Computed values

* Q³ α-cristobalite SiO2(101) surface (4.9 SiOH nm⁻²), band of the Si-O stretch of OH bonded to Si (mixed with the motion of the slab's own bonds; 2 modes per cell) at the reacting site before the step O-HfI3* + H2S → O-HfI2(SH)* + HI (earlier: HfI4 binds at O-H and loses I as HI), slab model with a cell area of 1.6 nm²: r²SCAN+rVV10 (remark: such values missed their lab check in r2SCAN+rVV10) harmonic wavenumber (intensity-weighted mean) 975 cm-1, harmonic wavenumber with D in place of H 952 cm-1
* wurtzite AlN, beryllium substituting for aluminum neighboring an interstitial hydrogen atom, charge 0, C3v symmetry, local vibrational mode: the only one, mainly a stretch of N-H: HSE06 at r²SCAN's lattice harmonic wavenumber 3583 cm-1
* zinc-blende SiGe [F-43m], B on Ge's site next to interstitial O, an ordered alloy, charge -1, Cs symmetry, local vibrational mode: the 3rd highest of 11, an asymmetric Si-B-Si stretch: PBEsol at r²SCAN's lattice harmonic wavenumber (64-site cell, one k-point) 610 cm-1
* bare Ru(0001), band of the antisymmetric C-H stretch of CH3 bonded to N (2 modes per cell) at the reacting site before the step NMe2* → NMe* + CH3* (earlier: NMe2 is adsorbed alone), 1.0 nm² cell: GGA-PBEsol (remark: such values missed their lab check in r2SCAN+rVV10) harmonic wavenumber (intensity-weighted mean) 2972 cm-1
* otherwise H-covered Ge(001)-2×1, band of the symmetric Ge-B stretch of BH2 bonded to two Ge (one mode per cell) at the reacting site after the step B2H6(g) → BH3* + BH3(g) (at the two atoms of one dimer (bare Ge and bare Ge)), 2.6 nm² cell: rev-vdW-DF2 (remark: the product may have lower forms) harmonic wavenumber 412 cm-1
* a-InGaZnO4 terminated by OH at an areal density of 6.9 nm⁻², band of the O-H stretch of hydrogen-bonded OH bonded to Ga and In (one mode per cell) at the reacting site before the step O-ZrCl3* + H2O → O-ZrCl2(OH)* + HCl (earlier: ZrCl4 binds at O-H and loses Cl as HCl), slab model with a cell area of 1.2 nm²: r²SCAN+rVV10 (remark: such values missed their lab check in r2SCAN+rVV10; one small patch, and a learned potential made the glass; other bonds also changed, which the equation doesn't show) harmonic wavenumber 3370 cm-1, harmonic wavenumber with D in place of H 2458 cm-1
* amorphous HfO2 with 6.7 OH per nm², band of the bend of OH bonded to two Hf (the 3rd highest in wavenumber of 4 such; one mode per cell) at the reacting site before the step O-H* + HfCl4 → O-HfCl3* + HCl, 1.2 nm² cell: r²SCAN+rVV10 (remark: such values missed their lab check in r2SCAN+rVV10; one small patch, and a learned potential made the glass) harmonic wavenumber 722 cm-1, harmonic wavenumber with D in place of H 527 cm-1
* clean Si(001)-2×1, band of the antisymmetric Sn-H stretch of SnH2 bonded to Ge (one mode per cell) at the reacting site after the step SnH4(g) → SnH3* + H* (at neighbouring atoms of two dimers in one row (bare Si and bare Ge)), 2.4 nm² cell: GGA-PBEsol (remark: the product may have lower forms) harmonic wavenumber 1846 cm-1
* 3C-GaP, silicon substituting for gallium neighboring a gallium vacancy, charge 0, Cs symmetry, local vibrational mode: the 3rd highest of 4: PBEsol at r²SCAN's lattice (remark: the ground state's spin is unsure) harmonic wavenumber (64-site cell, one k-point) 426 cm-1
* zinc-blende GaAs, magnesium substituting for gallium neighboring oxygen substituting for arsenic, charge 0, Cs symmetry, local vibrational mode: the 3rd highest of 4, shared by the defect's Mg and O: HSE06 at r²SCAN's lattice harmonic wavenumber (64-site cell, one k-point) 335 cm-1
* β-Si3N4(10-10) (NH2: 4.5 nm⁻², NH: 4.5 nm⁻²), band of the bend of NH bonded to two Si (one mode per cell) at the reacting site after the step N-H* + SiMe3(NMe2) → N-SiMe3* + HNMe2, slab model with a cell area of 1.3 nm²: rev-vdW-DF2 (remark: such values missed their lab check in r2SCAN+rVV10; the product may have lower forms) harmonic wavenumber 1257 cm-1
* 4H-SiC, magnesium substituting for silicon neighboring silicon on the carbon site, 4H polytype, charge +3, Cs symmetry, local vibrational mode: the highest of 4, mainly a stretch of C-Si, in a phonon gap: RPBE at r²SCAN's lattice (remark: its lab check passed, but had no case like this) harmonic wavenumber 711 cm-1
* clean InP(110) slab, band of the C-H stretch of CH3 bonded to N (the higher in wavenumber of 2 such; one mode per cell) at the reacting site after the step SiMe3(NMe2) → SiMe3* + NMe2*, slab model with a cell area of 1.5 nm²: r²SCAN+rVV10 (remark: the product may have lower forms) harmonic wavenumber 2951 cm-1, anharmonic wavenumber (Morse estimate) 2820 cm-1, harmonic wavenumber with D in place of H 2182 cm-1
* hexagonal La2O3 [P-3m1], Al on La's site, charge -1, Cs but nearly C3v symmetry, local vibrational mode: the 3rd highest of 4, mostly of atoms other than the defect's Al: r²SCAN (remark: its lab check passed, but had no case like this) harmonic wavenumber 664 cm-1
* adsorbate-free Mo(110), band of the scissor of NH2 bonded to Mo and N (one mode per cell) at the reacting site after the step N2H4 → NHNH2* + H* (N2H4 dissociates at a bond to H), slab model with a cell area of 1.1 nm²: GGA-PBEsol (remark: such values missed their lab check in r2SCAN+rVV10; the product may have lower forms) harmonic wavenumber 1519 cm-1
* Ir(111), with a quarter layer of O in fcc hollows (2×2), band of the C-C stretch of CH bonded to two C and Ru (mixed with the bend of CH bonded to two C and Ru; the 2nd highest in wavenumber of 4 such; 5 modes per cell) at the reacting site after the step Ru(EtCp)2 → C14H17Ru* + H* (Ru(EtCp)2 dissociates at a C-H bond of an ethyl's CH3), 1.0 nm² cell: GGA-PBEsol (remark: such values missed their lab check in r2SCAN+rVV10; the product may have lower forms) harmonic wavenumber (intensity-weighted mean) 1368 cm-1
* pristine (0001) facet of alpha-Al2O3, gain peak (mostly the antisymmetric deformation of CH3 bonded to N; the higher in wavenumber of 2 such) in the infrared difference spectrum (after less before, reacting groups only, field normal to the surface, 20 cm-1 line width) of the step SiMe2(NMe2)2 → SiMe2(NMe2)* + NMe2*, slab model with a cell area of 1.4 nm²: r²SCAN+rVV10 (remark: such values missed their lab check in r2SCAN+rVV10; other bonds also changed, which the equation doesn't show; the product may have lower forms) harmonic wavenumber 1504 cm-1